Simulation summary

AlSiO3(OH) phase Egg was studied in r2SCAN meta-GGA, where its hole mass (at 13° from a) equals 1.5 m_e, its hole mass (along b) equals 2.7 m_e and its hole mass (at 13° from the normal to the ab plane) equals 6.7 m_e.

Within r2SCAN meta-GGA, RaMn2P2 (space group I4/mmm, #139) is found to have a hole mass (in the ab plane) of 1.2 m_e and a hole mass (along c) of 0.96 m_e.

Within r2SCAN+rVV10, Mg2AuGaSe4 (space group I-42m) is found to have a hole mass (in the ab plane) of 1.9 m_e and a hole mass (along c) of 3.5 m_e.

LiGd2FeO6 (space group R-3, #148) was studied in r2SCAN+U, where its hole mass (in the ab plane) equals 3.1 m_e and its hole mass (along c) equals 0.72 m_e.

Within r2SCAN+U, Ca12Co7FeO24 (space group P2, #3) is found to have a hole mass (at 5° from [101]) of 2.0 m_e, a hole mass (at 23° from [10−1]) of 6.5 m_e and a hole mass (along b) of 11 m_e.

Within r2SCAN+U, AcMo3(BO3)4 (space group R32, #155) is found to have a hole mass (in the ab plane) of 9.8 m_e and a hole mass (along c) of 21 m_e.

Within r2SCAN+rVV10, C10H4Ba2O9 (space group C2/c, #15) is found to have a hole mass (along [101]) of 1.3 m_e and a hole mass (at 8° from [10−1]) of 36 m_e.

C14H9Cl2N3O3S (space group P-1, #2) was studied in r2SCAN+rVV10, where its hole mass (at 20° from [110]) equals 31 m_e.

K4Cd2SnGe (space group Amm2, #38) was studied in r2SCAN meta-GGA, where its hole mass (along b) equals 0.52 m_e, its hole mass (along a) equals 0.82 m_e and its hole mass (along c) equals 2.4 m_e.

Within r2SCAN+rVV10, C15H19NO4S (space group P21) is found to have a hole mass (along b) of 4.9 m_e and a hole mass (along c) of 22 m_e.

Within r2SCAN+U+rVV10, CsNiVBr6 (space group C2, #5) is found to have a hole mass (at 6° from a) of 10 m_e, a hole mass (along b) of 18 m_e and a hole mass (at 6° from the normal to the ab plane) of 47 m_e.

Within r2SCAN meta-GGA, Li2MgCdAs2 (space group P-4m2, #115) is found to have a hole mass (in the ab plane) of 0.44 m_e and a hole mass (along c) of 0.55 m_e.

Within r2SCAN+U, CoCr(BO3)2 (space group R-3, #148) is found to have a hole mass (in the ab plane) of 6.3 m_e and a hole mass (along c) of 3.1 m_e.

K2PuO2F4 (space group C2/m, #12) was studied in r2SCAN meta-GGA, where its hole mass (along b) equals 16 m_e.

Within r2SCAN meta-GGA, Sr2NpN3 (space group Cmc2_1, #36) is found to have a hole mass (along b) of 0.86 m_e and a hole mass (along c) of 1.5 m_e.

PbInIO6 (space group P312, #149) was studied in r2SCAN meta-GGA, where its hole mass (in the ab plane) equals 0.84 m_e and its hole mass (along c) equals 0.62 m_e.

Within r2SCAN+U, CsUI6 (space group R-3) is found to have a hole mass (in the ab plane) of 7.0 m_e and a hole mass (along c) of 7.0 m_e.

Within r2SCAN+rVV10, C12H16Br2 (space group P2_1/c, #14) is found to have a hole mass (along b) of 1.3 m_e and a hole mass (at 2° from the normal to the bc plane) of 3.4 m_e.

Rb2AlH2F3 (space group Cmmm) was studied in r2SCAN meta-GGA, where its hole mass (along c) equals 1.8 m_e, its hole mass (along b) equals 5.1 m_e and its hole mass (along a) equals 6.2 m_e.

Within r2SCAN+U, CaMn2O4 (space group P2_1/m, #11) is found to have a hole mass (at 12° from a) of 2.0 m_e and a hole mass (at 12° from the normal to the ab plane) of 8.5 m_e.

Within r2SCAN+rVV10, C10H5F3N4S (space group P-1, #2) is found to have a hole mass (at 21° from [011]) of 2.1 m_e, a hole mass (at 9° from [1−11]) of 5.2 m_e and a hole mass (at 21° from [10−1]) of 9.2 m_e.

Within r2SCAN meta-GGA, RbKTeO3 (space group P-3, #147) is found to have a hole mass (in the ab plane) of 9.9 m_e and a hole mass (along c) of 2.0 m_e.

LiNpCl6 (space group C2/m, #12) was studied in r2SCAN+rVV10, where its hole mass (along c) equals 3.0 m_e and its hole mass (along b) equals 30 m_e.

Within r2SCAN meta-GGA, LaAlMoO6 (space group P312, #149) is found to have a hole mass (in the ab plane) of 5.8 m_e and a hole mass (along c) of 1.9 m_e.

InSBr (space group P2_1/c, #14) was studied in r2SCAN+rVV10, where its hole mass (at 7° from the normal to the bc plane) equals 0.99 m_e, its hole mass (along b) equals 2.9 m_e and its hole mass (at 7° from c) equals 5.2 m_e.

KAg2InCl6 (space group R3, #146) was studied in r2SCAN+rVV10, where its hole mass (in the ab plane) equals 2.8 m_e and its hole mass (along c) equals 1.9 m_e.

C6H11ClNO2Rh (space group P-1) was studied in r2SCAN+rVV10, where its hole mass (at 7° from a) equals 16 m_e.

Within r2SCAN meta-GGA, K2GeSi3O9 (space group P63/m) is found to have a hole mass (in the ab plane) of 3.7 m_e and a hole mass (along c) of 1.9 m_e.

K3TlPu2S6 (space group C2/m, #12) was studied in r2SCAN+rVV10, where its hole mass (at 12° from a) equals 1.5 m_e, its hole mass (along b) equals 2.4 m_e and its hole mass (at 12° from the normal to the ab plane) equals 13 m_e.

Within r2SCAN+rVV10, Y2Se3 (space group Fddd, #70) is found to have a hole mass (along b) of 0.80 m_e, a hole mass (along a) of 0.84 m_e and a hole mass (along c) of 1.0 m_e.

Cs2YbBr4 (space group I4/mmm, #139) was studied in r2SCAN+rVV10, where its hole mass (in the ab plane) equals 45 m_e.

Rh3InSnS2 (space group R-3m, #166) was studied in r2SCAN meta-GGA, where its hole mass (in the ab plane) equals 0.25 m_e and its hole mass (along c) equals 0.41 m_e.